Computed values

When an O atom (bonded to 4 In; 3.37 Å from the defect) at an O vacancy holding two H (charge 0; as two H on metals; the missing O was bonded to 3 In; nearest metals In at 2.0 Å, In at 2.1 Å, In at 2.2 Å, In at 3.3 Å and Zn at 3.3 Å) in amorphous In-Zn mixed oxide with a molar In-to-Zn ratio of 5:1 is calculated with HSE06 on r2SCAN geometries (remark: such values missed their lab check; a learned potential made the glass), the ¹⁷O quadrupole coupling C_Q (eQV_zz/h) is 3.18 MHz. We ran r2SCAN with a full core hole on an O atom (neighbours Ga at 1.77 Å (which has 3 O), Zn at 1.98 Å (4 O), Zn at 2.04 Å (4 O); 3.35 Å from the defect) at an O vacancy (charge +2; the missing O was bonded to 1 Ga and 2 Zn; nearest metals Zn at 1.7 Å, Ga at 2.6 Å, Zn at 3.1 Å, Zn at 3.2 Å and Ga at 3.3 Å) in amorphous Ga-Zn mixed oxide with a molar Ga-to-Zn ratio of 1:2 (1 eV broadening applied, energy calibrant: measured ZnO peak) (remark: not checked against measurements; a learned potential made the glass) and found that its maximum cross-section σ$_{max}$ of the 1st of 5 O K-edge absorption peaks is 0.51 Mb, its O K-edge XANES peak height (absolute cross section, 2nd of 5 peaks) is 0.85 Mb, its O K-edge absorption cross section at the 3rd of 5 peaks is 0.88 Mb, its peak absorption cross section σ$_{peak}$ at the oxygen K edge (4th peak out of 5) is 0.44 Mb and its peak absorption cross section σ$_{peak}$ at the oxygen K edge (5th peak out of 5) is 0.42 Mb.